{"compound": "Cs2Rb2Ag2PAs", "space_group": "Pm", "method": "AM05", "remark": "doubtful: it includes the strain energy of another functional's geometry", "Cs4Ag2PAs–Rb4Ag2PAs mixing energy (Amm2 endmembers as reference) [meV atom⁻¹]": 2.293}